Calculated properties

Sc11Ta3O24 [P1] | derived from HSE06, and from the study of doping limits (r2SCAN, against HSE06's band edges) | energy difference between the n-type and p-type doping limits: 2.08 eV
Ga4GeSb2Te [I-42m] | derived from HSE06, and from the study of doping limits (r2SCAN+rVV10, against HSE06's band edges) | energy difference between the n-type and p-type doping limits: 0.39 eV
Zn5TeSe4 [I-4m2] | derived from HSE06, and from the study of doping limits (r2SCAN, against HSE06's band edges) | energy difference between the n-type and p-type doping limits: 2.57 eV
spinel MgSc2Se4 [Fd-3m] | derived from HSE06, and from the study of doping limits (r2SCAN, against HSE06's band edges) | energy difference between the n-type and p-type doping limits: 2.39 eV
Si2BP [I-42d] | derived from HSE06, and from the study of doping limits (r2SCAN, against HSE06's band edges) | energy difference between the n-type and p-type doping limits: 1.69 eV
ZnGeAsP [I2_12_12_1] | derived from HSE06, and from the study of doping limits (r2SCAN+rVV10, against HSE06's band edges) | energy difference between the n-type and p-type doping limits: 1.47 eV
N2O4 [P21/c] | derived from HSE06, and from the study of doping limits (r2SCAN+rVV10, against HSE06's band edges) | energy difference between the n-type and p-type doping limits: 4.12 eV
Na3AlP2 [Ibam] | derived from HSE06, and from the study of doping limits (r2SCAN+rVV10, against HSE06's band edges) | energy difference between the n-type and p-type doping limits: 1.89 eV
Sc4N2S3 [C2/m] | derived from HSE06, and from the study of doping limits (r2SCAN, against HSE06's band edges) | energy difference between the n-type and p-type doping limits: 1.84 eV
PdSeO3 [P2_1/m] | derived from HSE06, and from the study of doping limits (r2SCAN+rVV10, against HSE06's band edges) | energy difference between the n-type and p-type doping limits: 2.65 eV
YCuTe2 [P2/m] | derived from HSE06, and from the study of doping limits (r2SCAN+rVV10, against HSE06's band edges) | energy difference between the n-type and p-type doping limits: 0.59 eV
Sr2As2S5 [Pca2_1] | derived from HSE06, and from the study of doping limits (r2SCAN+rVV10, against HSE06's band edges) | energy difference between the n-type and p-type doping limits: 1.69 eV
In2Ge2O7 [Fd-3m] | derived from HSE06, and from the study of doping limits (r2SCAN, against HSE06's band edges) | energy difference between the n-type and p-type doping limits: 2.43 eV
Ga5As3Te3 [Pc] | derived from HSE06, and from the study of doping limits (r2SCAN, against HSE06's band edges) | energy difference between the n-type and p-type doping limits: 0.91 eV
HgCdTeSe [Cc] | derived from HSE06, and from the study of doping limits (r2SCAN+rVV10, against HSE06's band edges) | energy difference between the n-type and p-type doping limits: 1.47 eV
Mg3BeS4 [I-42m] | derived from HSE06, and from the study of doping limits (r2SCAN, against HSE06's band edges) | energy difference between the n-type and p-type doping limits: 3.77 eV
MgInAlTe4 [I-4] | derived from HSE06, and from the study of doping limits (r2SCAN, against HSE06's band edges) | energy difference between the n-type and p-type doping limits: 0.95 eV
Cu2InAlS4 [I-4] | derived from HSE06, and from the study of doping limits (r2SCAN+rVV10, against HSE06's band edges) | energy difference between the n-type and p-type doping limits: 1.71 eV
Hg2CdO2(SeO4) [P-1] | derived from HSE06, and from the study of doping limits (r2SCAN+rVV10, against HSE06's band edges) | energy difference between the n-type and p-type doping limits: 1.97 eV
SrCaSi [Pnma] | derived from HSE06, and from the study of doping limits (r2SCAN, against HSE06's band edges) | energy difference between the n-type and p-type doping limits: 1.82 eV
YSc2N3 [C2/m] | derived from HSE06, and from the study of doping limits (r2SCAN, against HSE06's band edges) | energy difference between the n-type and p-type doping limits: 3.08 eV
BaGe2O5 [Cmce] | derived from HSE06, and from the study of doping limits (r2SCAN+rVV10, against HSE06's band edges) | energy difference between the n-type and p-type doping limits: 2.99 eV
orthorhombic MgGeN2 | derived from HSE06, and from the study of doping limits (r2SCAN+rVV10, against HSE06's band edges) | energy difference between the n-type and p-type doping limits: 2.39 eV
Cu2InGaTe4 [I-4] | derived from HSE06, and from the study of doping limits (r2SCAN, against HSE06's band edges) | energy difference between the n-type and p-type doping limits: 1.02 eV